Calculations on ordered Sn<sub>2</sub>CdTe<sub>1.5</sub>S<sub>1.5</sub> (Amm2) with DFT (r2SCAN) (remark: doubtful: the cell and its end members may not have kept one structure) yield an excess enthalpy over a mechanical mixture of I4/mmm Sn<sub>2</sub>CdS<sub>3</sub> and I4/mmm Sn<sub>2</sub>CdTe<sub>3</sub> of 65.37 meV/atom.